DFT results

When tetragonal Ru3Co2Ni3 intermetallic [P-4m2, #115] is calculated with DFT (PBE), the magnetic moment per atom is 0.5 μ_B/atom.
We ran DFT (r2SCAN) on rhombohedral Ga5Al2P2As5 [R3m, #160] and found that its electron band mass is 0.09 m₀.
When Hf2TiCN2 [Imm2] (+2.25% biaxial strain in the (001) plane, other dimensions held) is calculated with DFT (r2SCAN), the mean nearest-neighbour distance is 2.235 Å, the d_min(N–first shell) is 2.241 Å and the first-shell N bond distance (max.) is 2.303 Å.
When cubic cesium lithium aluminum hydride Cs2LiAlH6 [Fm-3m, #225] is calculated with DFT (PBE), the theoretical direct band gap is 2.774 eV.